DFT results

We ran ωB97M-V//ωB97X-D3(BJ) on the gas-phase dissociative ionization e⁻ + SiI → Si + I⁺ + 2 e⁻ (remark: not checked against measurements) and found that its thermochemical threshold energy at 0 K is 13.31 eV.